First-principles data

GGA-PBEsol run on Zn2SnSiO6 in R-3 finished: volume = 10.3 Å³ per atom
SevenNet-0 (machine-learned potential) run on BaSrCoNiO5 in Pmmm finished: volume = 13.5 Å³ per atom
r2SCAN meta-GGA run on Mg2SnZnO4 in Cmmm finished: volume = 11.4 Å³ per atom
r2SCAN+D3(BJ) run on HfSnTeS3 in Pm finished: volume = 25.8 Å³ per atom
MACE-MPA-0 (machine-learned potential) run on Si5C2Ge3 in I-4m2 (remark: doubtful: it relaxed to a cell whose proportions differ from the given one's by over 8%) finished: volume = 16.3 Å³ per atom
rSCAN run on LaLuN2 in P4/mmm finished: volume = 16.0 Å³ per atom
GGA-PBEsol run on Sr2HfTiO6 in P4/mmm finished: volume = 12.8 Å³ per atom
rVV10 run on MgGe5O6 in Pmm2 finished: volume = 15.6 Å³ per atom
PBE+D3(BJ) run on Li3AlGa2S6 in C2 finished: volume = 18.6 Å³ per atom
GGA-PBEsol run on WGeSi in C2/m finished: volume = 14.2 Å³ per atom
GGA-PBEsol run on Cd2TeS in P4/mmm finished: volume = 23.4 Å³ per atom
MACE-MPA-0 (machine-learned potential) run on Ag2In2Te3Se in Fmm2 finished: volume = 33.5 Å³ per atom